DFT results

Within PBEsol, AlB4N5 in Imm2 (-1% biaxial strain in the (001) plane) is found to have a lowest zone-centre optic mode frequency (negative when imaginary) of 288.2 cm⁻¹, an average lattice thermal conductivity at 300 K of 218.6 W/mK and an average κL at 300 K (isotopically pure) of 249.5 W/mK.
Mg2ZnCdHf2O8 in #44 was studied in HSE06, where its lowest zone-centre optic mode frequency (negative when imaginary) equals 80.36 cm⁻¹.
PbO2 (lead(IV) oxide) in #141 (-3% biaxial strain parallel to (100)) was studied in PET-MAD-S 1.6 (machine-learned potential), where its lowest zone-centre optic mode frequency (negative when imaginary) equals 92.50 cm⁻¹.
Within PBEsol, Cs2Cd2BrCl5 in #8 is found to have a lowest zone-centre optic mode frequency (negative when imaginary) of 36.52 cm⁻¹, a relative permittivity εr (electronic contribution, averaged over directions) of 3.452 and a static refractive index n(0) averaged over directions of 1.858.
Within PBEsol, RaAu2I6 in #139 is found to have a lowest zone-centre optic mode frequency (negative when imaginary) of 31.83 cm⁻¹.
Al2Ga2P3As in #156 was studied in BEEF-vdW, where its lowest zone-centre optic mode frequency (negative when imaginary) equals 58.90 cm⁻¹.
Within HSE06, BaLuO6I in #149 (+1% biaxial strain parallel to (0001)) is found to have a lowest zone-centre optic mode frequency (negative when imaginary) of 80.75 cm⁻¹.
MgZn4S3Te2 in #44 (+2% [100] uniaxial strain, lateral dimensions fixed) was studied in r2SCAN, where its lowest zone-centre optic mode frequency (negative when imaginary) equals 43.16 cm⁻¹, its relative permittivity εr (electronic contribution, averaged over directions) equals 5.991 and its static refractive index n(0) averaged over directions equals 2.448.
Within PBEsol, Sc2AsSe in P4/mmm is found to have a lowest zone-centre optic mode frequency (negative when imaginary) of 95.33 cm⁻¹, a phonon-induced electrical resistivity parallel to the basal plane at 300 K of 20.35 μΩ-cm, a phonon-limited electrical resistivity ρc at 300 K of 17.71 μΩ-cm, an electron-phonon interaction constant lambda of 0.306 and a mean free path of electrons at 300 K of 7.967 nm.
Within PBEsol, SrAu3Ga2 in #191 is found to have a lowest zone-centre optic mode frequency (negative when imaginary) of 32.40 cm⁻¹.
Ni5Pb in #155 was studied in PBEsol, where its lowest zone-centre optic mode frequency (negative when imaginary) equals 87.66 cm⁻¹.
cubic stannic oxide in #205 (uniaxial strain ∥ [111]: -0.5%) was studied in N12, where its lowest zone-centre optic mode frequency (negative when imaginary) equals 90.15 cm⁻¹.